Task: estimate the r²SCAN result for monoclinic Ti4CuGa3Ge2 in P2/m, no. 10.
Answer: formation energy -0.44 eV atom⁻¹

Task: estimate the r²SCAN result for tetragonal Mn3AsH in P4/mmm, no. 123.
Answer: volume 11.7 Å^3/atom

Q: What does r²SCAN give for monoclinic LaYO2(O2) in Cm, no. 8 (remark: without LO-TO splitting)?
A: The ω_max(Γ) is 853 cm-1.

Q: What does BSE on r2SCAN give for orthorhombic barium zinc fluoride in Cmc2_1, no. 36?
A: The fluorine K-edge XANES linear dichroic signal is 3.27 Mb and the E_CBM − E_peak for the first F K-edge XANES peak (BSE) is 0.9 eV.

Task: estimate the r²SCAN result for orthorhombic CsLaZnTe3 in Cmcm, no. 63.
Answer: high-frequency dielectric constant 5.84

Task: estimate the r²SCAN result for V2SiO5 in I41/amd.
Answer: volumetric mass density 3.90 g/cm3, E_compound − E_competing phases 6 meV/atom and cohesive energy 6.31 eV atom⁻¹

Task: estimate the HSE06 result for tetragonal Ca4Sb2Te in I-42d, no. 122.
Answer: net spin moment 0.00 μB per atom

Task: estimate the r²SCAN result for a L12 Pt3Al(110) slab.
Answer: surface energy per unit area 1.98 J m⁻²